At the r²SCAN level, cubic Pd3Se4 (No. 227) shows a bulk modulus of 97 GPa.
At the r²SCAN level, TiSn2 (Fddd) shows a volume of 22.4 Å³/atom.
According to rev-vdW-DF2, triclinic H3CdSBr3 (No. 1) (in the H3CdSI3 lattice) has a mean electron mass of 0.39 m_e.
According to PBEsol, trigonal NbCo2NiSi5 (No. 156) (under uniaxial strain of +1% in the [1-100] direction) has a volume of 13.4 Å³/atom.
According to HSE06+D3, monoclinic AlAsSe (No. 11) has a calculated band gap of 1.79 eV.
At the Stillinger-Weber (force field) level, Cd3Hg3S2Te4 (P3m1) shows an elastic constant C44 of 17.97 GPa, a Poisson's ratio (Hill average) of 0.319, a longitudinal speed of sound in a polycrystal of 3.302 km/s, a transverse speed of sound in a polycrystal of 1.702 km/s and an elastic Debye temperature of 181.4 K.
At the MACE-MPA-0 (machine-learned potential) level, tetragonal MgLi4P2 (No. 136) shows a lowest optical phonon at the zone centre (negative if imaginary) of -94.39 cm⁻¹.
At the PBEsol+DMFT level, monoclinic TiMnTe4 (No. 12) shows a largest lasting moment of a d shell in the paramagnet of 3.393 μB and a largest instantaneous moment of a d shell of 3.578 μB.